DFT results

With r2SCAN+rVV10 and r2SCAN, we obtain for In2S2Te2Zn (No. 1) (remark: signs depend on the cell's orientation) a piezo coefficient d11 of 2.6 pC/N, a piezo coefficient d12 of -0.9 pC/N, a piezo coefficient d13 of -0.7 pC/N, a piezo coefficient d14 of 5.3 pC/N, a piezo coefficient d15 of -2.3 pC/N and a piezo coefficient d16 of -0.6 pC/N.

Calculations on Mg2O6ScW (No. 1) with r2SCAN+U and HSE06 (remark: signs depend on the cell's orientation) yield a piezo coefficient d31 of 0.1 pC/N, a piezo coefficient d32 of -1.4 pC/N, a piezo coefficient d33 of 0.4 pC/N, a piezo coefficient d34 of 1.2 pC/N, a piezo coefficient d35 of 3.4 pC/N and a piezo coefficient d36 of -3.2 pC/N.

With r2SCAN, we obtain for Cu3Se3TaTe (No. 160) (remark: signs depend on the cell's orientation) a piezo coefficient d15 of -2.7 pC/N, a piezo coefficient d22 of -2.4 pC/N, a piezo coefficient d31 of -1.9 pC/N and a piezo coefficient d33 of 2.2 pC/N.

Calculations on AsGe2P3Zn2 (No. 5) with r2SCAN (remark: signs depend on the cell's orientation) yield a piezo coefficient d34 of 0.9 pC/N and a piezo coefficient d36 of 0.4 pC/N.

With r2SCAN, we obtain for Al2CaMg2N4 (No. 8) (remark: signs depend on the cell's orientation) a piezo coefficient d31 of 5.4 pC/N, a piezo coefficient d32 of -2.2 pC/N, a piezo coefficient d33 of -5.1 pC/N and a piezo coefficient d35 of -8.5 pC/N.

Calculations on Li3NbO4 (No. 31) with r2SCAN (remark: signs depend on the cell's orientation) yield a piezo coefficient d15 of -3.4 pC/N, a piezo coefficient d24 of -4.4 pC/N, a piezo coefficient d31 of -14.6 pC/N, a piezo coefficient d32 of -14.4 pC/N and a piezo coefficient d33 of 43.0 pC/N.

With r2SCAN, we obtain for O3ScY (No. 185) (remark: signs depend on the cell's orientation) a piezo coefficient d15 of 0.2 pC/N, a piezo coefficient d31 of 0.2 pC/N and a piezo coefficient d33 of -1.5 pC/N.

Calculations on Mg3HgS4 (Pmn21) with r2SCAN (remark: signs depend on the cell's orientation) yield a piezo coefficient d15 of 14.0 pC/N, a piezo coefficient d24 of 13.6 pC/N, a piezo coefficient d31 of 5.0 pC/N, a piezo coefficient d32 of 5.1 pC/N and a piezo coefficient d33 of -9.9 pC/N.

With r2SCAN, we obtain for Cd2Ge2AsP3 (C2) (remark: signs depend on the cell's orientation) a piezo coefficient d34 of 0.4 pC/N and a piezo coefficient d36 of 1.9 pC/N.

Calculations on K2O19Si8Zn2 (No. 5) with r2SCAN (remark: signs depend on the cell's orientation) yield a piezo coefficient d34 of 1.6 pC/N and a piezo coefficient d36 of 0.8 pC/N.

Calculations on LiNbO3-type ZnGeO3 (R3c) with r2SCAN (remark: signs depend on the cell's orientation) yield a piezo coefficient d15 of 1.1 pC/N, a piezo coefficient d22 of 0.6 pC/N, a piezo coefficient d31 of -0.7 pC/N and a piezo coefficient d33 of 6.4 pC/N.

Calculations on MgZn2CrN4 (Pmn21) with r2SCAN (remark: signs depend on the cell's orientation) yield a piezo coefficient d15 of 1.4 pC/N, a piezo coefficient d24 of 9.4 pC/N, a piezo coefficient d31 of 4.3 pC/N, a piezo coefficient d32 of 1.1 pC/N and a piezo coefficient d33 of -5.2 pC/N.

Calculations on Na4O3Sn (No. 9) with r2SCAN (remark: signs depend on the cell's orientation) yield a piezo coefficient d31 of 0.8 pC/N, a piezo coefficient d32 of -2.0 pC/N, a piezo coefficient d33 of 2.8 pC/N and a piezo coefficient d35 of -10.8 pC/N.

Calculations on F3ORu (No. 19) with r2SCAN and HSE06 (remark: signs depend on the cell's orientation) yield a piezo coefficient d14 of 2.0 pC/N, a piezo coefficient d25 of 4.1 pC/N and a piezo coefficient d36 of 2.5 pC/N.

With r2SCAN, we obtain for BaLaZnNbO6 (P1) (remark: signs depend on the cell's orientation) a piezo coefficient d11 of 0.4 pC/N, a piezo coefficient d12 of -2.6 pC/N, a piezo coefficient d13 of 2.9 pC/N, a piezo coefficient d14 of -1.4 pC/N, a piezo coefficient d15 of -5.2 pC/N and a piezo coefficient d16 of -0.6 pC/N.

With r2SCAN, we obtain for LaY15O24 (C2) (remark: signs depend on the cell's orientation) a piezo coefficient d14 of 0.0 pC/N, a piezo coefficient d16 of 0.9 pC/N, a piezo coefficient d21 of 0.3 pC/N, a piezo coefficient d22 of 0.2 pC/N, a piezo coefficient d23 of 0.0 pC/N and a piezo coefficient d25 of 0.0 pC/N.

Calculations on O7P2V (No. 43) with r2SCAN+U and HSE06 (remark: signs depend on the cell's orientation) yield a piezo coefficient d15 of 0.2 pC/N, a piezo coefficient d24 of -5.7 pC/N, a piezo coefficient d31 of 1.7 pC/N, a piezo coefficient d32 of -1.1 pC/N and a piezo coefficient d33 of -8.3 pC/N.

With r2SCAN, we obtain for AsBaO6Ta (No. 149) (remark: signs depend on the cell's orientation) a piezo coefficient d14 of -6.5 pC/N and a piezo coefficient d22 of 2.5 pC/N.

With r2SCAN+U and HSE06, we obtain for O8SnV3 (No. 8) (remark: signs depend on the cell's orientation) a piezo coefficient d11 of 2.5 pC/N, a piezo coefficient d12 of -0.2 pC/N, a piezo coefficient d13 of -1.1 pC/N, a piezo coefficient d15 of -3.7 pC/N, a piezo coefficient d24 of 14.0 pC/N and a piezo coefficient d26 of 35.6 pC/N.

With r2SCAN, we obtain for BaO3 (No. 41) (remark: signs depend on the cell's orientation) a piezo coefficient d15 of 12.0 pC/N, a piezo coefficient d24 of 8.0 pC/N, a piezo coefficient d31 of -5.9 pC/N, a piezo coefficient d32 of 11.4 pC/N and a piezo coefficient d33 of -12.5 pC/N.

With r2SCAN, we obtain for B4BaS7 (No. 31) (remark: signs depend on the cell's orientation) a piezo coefficient d15 of 0.2 pC/N, a piezo coefficient d24 of 1.0 pC/N, a piezo coefficient d31 of -1.2 pC/N, a piezo coefficient d32 of -1.0 pC/N and a piezo coefficient d33 of 2.3 pC/N.

Calculations on Eu2MnO7Si2 (No. 113) with PBEsol+U (remark: signs depend on the cell's orientation) yield a piezo coefficient d14 of -0.5 pC/N and a piezo coefficient d36 of -3.0 pC/N.

With r2SCAN+U and HSE06, we obtain for O24P6V3W (No. 1) (remark: signs depend on the cell's orientation) a piezo coefficient d31 of -0.2 pC/N, a piezo coefficient d32 of -0.5 pC/N, a piezo coefficient d33 of 0.6 pC/N, a piezo coefficient d34 of -2.0 pC/N, a piezo coefficient d35 of -0.7 pC/N and a piezo coefficient d36 of 1.1 pC/N.

With r2SCAN, we obtain for S4SnZn2 (No. 121) (remark: signs depend on the cell's orientation) a piezo coefficient d14 of -3.6 pC/N and a piezo coefficient d36 of -6.5 pC/N.